Formula, System, Method, Remark, ¹¹⁵In isotropic hyperfine constant [MHz], Axial hyperfine parameter b for indium-115 (with A∥ = a + 2b) [MHz]
bixbyite indium oxide, "Ru_In, charge +1, spin 1, on the In site with 6 O at a mean 2.18 Å, about Ci symmetry, nucleus: In with 6 O at 2.11 to 2.22 Å, 3.83 Å from the atom with the most spin, mean of 2 alike", HSE06, the isotropic part lacks core polarization, 14.3, 1.22